Calculated properties

[r2SCAN+rVV10] C1 La3 S2 [No. 139]: magnetic moment per atom = 0.00 Bohr magnetons per atom
[r2SCAN] Th7Ge2S6 [Fm-3m]: magnetic moment per atom = 0.00 Bohr magnetons per atom
[r2SCAN+U] Mo3 Ni2 O12 [No. 15]: magnetic moment per atom = 0.00 Bohr magnetons per atom
[r2SCAN+rVV10] ordered Zn2In1.5Al1.5SbN6 [No. 1]: magnetic moment per atom = 0.00 Bohr magnetons per atom